Computed values

| formula | space group | case | theory | remark | result |
|---|---|---|---|---|---|
| Al4CuCo3(110) surface | P4/mmm | 10.0 Å thick film | DFT-r2SCAN | - | surface energy σ 2.15 J m⁻² |
| HfNb2Si2C5 | Cm | - | DFT-r2SCAN | - | density of electronic states g(E) within roughly 0.4 eV on either side of the Fermi level 0.315 states/eV per atom |
| Ag4PdCa5(110) surface | P4/mmm | 10.2 Å thick film | DFT-HSE06 | doubtful: it includes the strain energy of another functional's geometry | surface energy σ 0.57 J m⁻² |
| SnAuPd2Cu4 | Amm2 | - | PET-MAD-S 1.6 (machine-learned potential) | - | isotropic aggregate VS 1.835 km s⁻¹; elastic Debye temperature θD 253.6 K |
| Pt6AuSn | P4/mmm | neutral Pt vacancy (next to 2 Au, 8 Pt and 2 Sn), 32-atom cell | DFT-r2SCAN | - | density of electronic states g(E) within roughly 0.4 eV on either side of the Fermi level 0.811 states/eV per atom |
| LaK2O6At | Fm-3m | - | HSE12 | doubtful: the result may have an error that comes from the set-up or the analysis | computed widest gap in the density of states around EF 3.825 eV |
| SnGeIn4Se8 | R3m | neutral In-on-Se antisite (next to 1 Ge and 3 In), 28-atom cell | r²SCAN+D3(BJ) | - | density of electronic states g(E) within roughly 0.4 eV on either side of the Fermi level 0.238 states/eV per atom |
| PtCa2Ge2 | C2/m | Ge-site Sb (4-fold site), substituted fraction x = 1/12 | DFT-PBEsol | - | density of electronic states g(E) within roughly 0.4 eV on either side of the Fermi level 0.407 states/eV per atom |
| ilmenite-type nickel titanium oxide | - | Ni-site Rh, substituted fraction x = 1/8 | r²SCAN+rVV10 | not the ground state | total magnetic moment per cell 15 μB; highest spin moment of any atom 1.654 μB |
| Sc4CNO2 | I4/mmm | neutral O-site vacancy, 40 atoms/cell | DFT-r2SCAN | - | average outward displacement of the defect's nearest neighbors 0.051 Å; largest displacement of a host atom 0.059 Å |
| Sn12AuPd6 | R-3 | neutral Au interstitial, 38-site supercell, all Δμ = 0 relative to the elemental phases | DFT-HSE06 | doubtful: it includes the strain energy of another functional's geometry | defect formation energy -1.54 eV |
| TiCaGeO5 | C2/c | Ge-site Bi, substituted fraction x = 1/4 | PBE0 | doubtful | computed widest gap in the density of states around EF 2.151 eV |
| YZrCu2Ga2 | P-6m2 | (11-20) surface, 6.4 Å film | DFT-r2SCAN | - | WF 4.19 eV |
| ZnSc6Te2(10-10) surface | P-62m | 6.7 Å thick film | HISS | doubtful: it includes the strain energy of another functional's geometry | surface energy σ 0.86 J m⁻² |
| Sn2MnBa3O9 | P-3m1 | Sn-site Pb, substituted fraction x = 1/4 | DFT-r2SCAN | - | total magnetic moment per cell 6.001 μB; highest spin moment of any atom 2.800 μB |
| osmium(IV) chloride (OsCl4) | Cmmm | Os-site vanadium, substituted fraction x = 1/6 | DFT (LDA) | doubtful: it includes the strain energy of another functional's geometry | energy of substitution -3.71 eV |